DFT results

We ran r²SCAN on a slab cut parallel to the (100) plane of NiPt$_2$Co (t$_{film}$ ≈ 9 Å, surface ∥ parent {110}_tet) (remark: doubtful: the cell isn't fully relaxed) and found that its magnetic moment is 0.97 Bohr magnetons per atom.
We ran HSE on a (100)-oriented surface of PtFe$_2$Mn (I4/mmm, #139) (7.2 Å thick film) (remark: not the ground state) and found that its magnetic moment is 2.73 Bohr magnetons per atom.
We ran r2SCAN+rVV10 on a (100)-oriented surface of ThCr2Si2-type Co$_2$RbSe$_2$ (I4/mmm, #139) (7.6 Å thick film) and found that its magnetic moment is 0.95 Bohr magnetons per atom.
We ran r2SCAN+D3(BJ) on V2Mo2S4TeSe3 (Pm) and found that its magnetic moment is 0.15 Bohr magnetons per atom.
When InCu$_2$Gd (Fm$\bar{3}$m, #225) is calculated with HSE, the magnetic moment is 1.78 Bohr magnetons per atom.
When a (110)-oriented surface of half-Heusler SnAuEr (4.7 Å thick film) is calculated with r²SCAN, the magnetic moment is 0.95 Bohr magnetons per atom.
When RuCaBa$_2$O$_6$ (Fm$\bar{3}$m, #225) is calculated with GGA-PBEsol (remark: not the ground state), the magnetic moment is 0.19 Bohr magnetons per atom.
When a (110)-oriented surface of Co$_2$RuGeSi$_2$ (P4mm, #99) (8.1 Å thick film) is calculated with r²SCAN, the magnetic moment is 0.24 Bohr magnetons per atom.
When a freestanding sheet of Pt$_4$VS$_3$Se$_7$ (Cm, #8) (2L) is calculated with r²SCAN, the magnetic moment is 0.07 Bohr magnetons per atom.
We ran HSE on a (110)-oriented surface of AlCo$_2$Si (Fm$\bar{3}$m, #225) (3.9 Å thick film) and found that its magnetic moment is 0.66 Bohr magnetons per atom.
We ran HSE on a (100)-oriented surface of AuMnO$_3$ (P2$_1$/m, #11) (17.8 Å thick film) (remark: not the ground state) and found that its magnetic moment is 0.70 Bohr magnetons per atom.
When Ru$_2$PrP$_2$ (I4/mmm, #139) is calculated with GGA-PBEsol, the magnetic moment is 0.39 Bohr magnetons per atom.
When a (110)-oriented surface of AlRuVTa (F$\bar{4}$3m, #216) (8.7 Å thick film) is calculated with GGA-PBEsol, the magnetic moment is 0.49 Bohr magnetons per atom.
We ran HSE on a (10$\bar{1}$0)-oriented surface of ZnCo$_3$ (R$\bar{3}$m, #166) (5.1 Å thick film) and found that its magnetic moment is 1.43 Bohr magnetons per atom.
We ran HSE on IrK$_2$O$_4$ (C2/m, #12) and found that its magnetic moment is 0.14 Bohr magnetons per atom.
When a (101)-oriented surface of manganese aluminum (MnAl) (P4/mmm, #123) (10.7 Å thick film) is calculated with HSE, the magnetic moment is 1.72 Bohr magnetons per atom.